First-principles data

At the HSE06 hybrid DFT level, Ni₂LaMgAs₂(112̄0) in P3̄m1, trigonal (thickness t = 8.2 Å) shows a calculated band gap of 0.00 eV.
According to HSE06 hybrid DFT, AgCu₃O₄ in Fmmm, orthorhombic has a formation energy of -0.29 eV/atom.
At the HSE06 hybrid DFT level, the neutral aluminum self-interstitial (Alᵢ) in Al₅Ru in I4/mcm, tetragonal (24-site supercell) shows a density of states within about 0.4 eV of the Fermi level of 0.323 states/eV per atom.
At the r2SCAN+SOC level, the (010) surface of Ag2ZnF5 in Cmcm (10.8 Å film) shows a work function of 7.36 eV.
At the HSE06 hybrid DFT level, NaBC in P6̄m2, hexagonal shows a bulk modulus of 144 GPa.
At the rVV10 level, cobalt replacing palladium (Co_Pd) in PdTiTe₄ in P3̄m1, trigonal (1 of 4 replaced) shows a density of states within about 0.4 eV of the Fermi level of 0.614 states/eV per atom.
According to PET-MAD-S 1.6 (machine-learned potential), a neutral Mo vacancy (next to 12 Al) in Mo2CuAl9 in P312 (36-atom cell, from the pure elements) has a formation energy of 3.34 eV.
According to r2SCAN meta-GGA, a neutral vacancy on the rhodium sublattice (V_Rh) in In₂RhIr in P4/mmm, tetragonal (32-site supercell) has a mean outward shift of the defect site's first shell of neighbours of -0.027 Å and a largest shift of a host atom of 0.059 Å.
According to HSE06 hybrid DFT, ZnSiP₂ in C2, monoclinic has an electron effective mass of 0.48 m_e. Experiment gives ZnSiP2 (I-42d) an electron mass of 0.11 m_e.
At the GGA-PBEsol level, the (010) surface of Sr4Cu2Al3 in C2/m (6.0 Å film) shows a surface energy of 0.77 J/m2.
At the PBE0 level, ordered Cs₂CaCl₂I₁.₅Br₀.₅ in Amm2, orthorhombic shows a calculated band gap of 6.04 eV.
At the GGA-PBEsol level, the (010) surface of M-type GdTaO4 in C2/c (16.5 Å film) shows an ionization potential of 7.03 eV.
At the HSE06 hybrid DFT level, La3Pd4Ge4 in C2/m shows a density of states within about 0.4 eV of the Fermi level of 0.498 states/eV per atom.
At the vdW-DF-cx level, lutetium replacing barium (Lu_Ba) in B8 BaO (12.5% Lu-doped) (remark: doubtful) shows a net spin moment of the cell of 0.347 μB and a largest spin moment on one atom of 0.061 μB.
At the mBEEF level, NiFe₅Hf₆(001) in Immm, orthorhombic (thickness t = 6.6 Å) (remark: doubtful) shows a work function of 4.25 eV.
According to vdW-DF2, a neutral O vacancy (4-fold site) in Ca2IrO4 in Cmmm (28-atom cell) has a density of states within about 0.4 eV of the Fermi level of 0.487 states/eV per atom.
According to r2SCAN meta-GGA, silver replacing cadmium (Ag_Cd) (site 3 of 5) in ZnCd₅S₅Te in P3m1, trigonal (1 of 20 replaced) (remark: doubtful: the moment doesn't fit the electron count, so bands are partly filled on this k-mesh) has a net spin moment of the cell of 0.555 μB and a largest spin moment on one atom of 0.057 μB.
According to GGA-PBEsol, a neutral vacancy on the scandium sublattice (V_Sc) (next to 3 As, 1 Sb and 2 Te) in Sc₆Sb₂As₃Te in C2/m, monoclinic (36-site supercell) has a density of states within about 0.4 eV of the Fermi level of 0.235 states/eV per atom.
At the v2-sregTM level, a slab cut parallel to the (101̄0) plane of InRuSc (approximately 11 Å thick, indexed in the ordered unit cell, with Cd on the outermost In sites) shows a density of states within about 0.2 eV of the Fermi level of 0.730 states/eV per atom.
According to DFT-LDA, a neutral vacancy on the tellurium sublattice (V_Te) (site 1 of 4) in Mo₃TiTe₈ in P6̄m2, hexagonal (36-atom supercell, referenced to the pure elements) (remark: doubtful: it includes the strain energy of another functional's geometry) has a formation energy of 2.38 eV.
At the v2-sregTM level, Mn substituting for Al in Pd2Al in Pnma (1 in 8) shows a density of states within about 0.4 eV of the Fermi level of 0.367 states/eV per atom, a spin polarisation near the Fermi level of 0.43 %, a net spin moment of the cell of 4.375 μB and a largest spin moment on one atom of 3.903 μB.
At the HSE12s level, ThCr2Si2-type Rh₂SrAs₂ shows a density of states within about 0.4 eV of the Fermi level of 0.410 states/eV per atom.
According to GGA-PBEsol, aluminum replacing zinc (Al_Zn) (site 3 of 3) in Zn₄PdBa₂Ge₃ in C222, orthorhombic (1 of 12 replaced) has a density of states within about 0.4 eV of the Fermi level of 0.308 states/eV per atom.
According to DFT-LDA, a neutral tellurium-on-bismuth antisite (Te_Bi) (site 3 of 4) in ordered Bi₂S₁.₅Te₁.₅ in Cm, monoclinic (30-atom supercell, referenced to the pure elements) (remark: doubtful: it includes the strain energy of another functional's geometry) has a formation energy of 1.57 eV.